r2SCAN+SOC run on Re3Ti5 (Pmm2) finished: atomic volume = 15.7 Å3/atom
DFT (r2SCAN) run on EuLiO2 (Pnma) finished: atomic volume = 13.1 Å3/atom
PET-OMat-S (machine-learned potential) run on NiPtCoFe (I-4m2) finished: atomic volume = 12.4 Å3/atom
hybrid DFT (HSE06) run on V6Cr2Mo3In (Immm) finished: atomic volume = 13.8 Å3/atom
DFT (PBEsol) run on Al2CuAu6 (Fmmm) finished: atomic volume = 15.8 Å3/atom
DFT (PBEsol) run on NiPt3Fe2 (P4/mmm) finished: atomic volume = 13.2 Å3/atom
MACE-MPA-0 (machine-learned potential) run on CoCr2C (Pnma) finished: atomic volume = 9.3 Å3/atom
DFT (PBEsol) run on Ru2La2NaCs3O12 (P-4m2) finished: atomic volume = 15.6 Å3/atom